Computed values

When InSe3Y (R3m) is calculated with r2SCAN+rVV10 shifted to the HSE06 gap, the computed optical absorption onset relative to Eg is 0.21 eV, the direct absorption onset at α = 10 μm⁻¹ is 2.99 eV, the direct absorption coefficient at 589 nm is 3.0 per μm and the ideal PCE at 0.5 μm absorber thickness (direct transitions only) is 26.0 %.
When IrAg2Zn5 (I4/mmm) is calculated with DFT (r2SCAN), the average atomic basin volume of iridium from Bader analysis is 20.2 Å3, the average atomic basin volume of silver from Bader analysis is 17.3 Å3 and the average atomic basin volume of zinc from Bader analysis is 12.4 Å3.